DFT results

Compound, Space group, Functional, Result
NaYCrTcO6, P21, HSE06, formation energy -2.32 eV/atom
K2CaS2O8, "R-3m, No. 166", r2SCAN, formation energy -2.20 eV/atom
Bi3O4F, "I23, No. 197", r2SCAN, shear modulus 29 GPa; Young's modulus 72 GPa
Mo5Nb7In4O24, "Pm, No. 6", r2SCAN, energy above competing phases 127 meV/atom; states at Fermi level 0.11 per eV per atom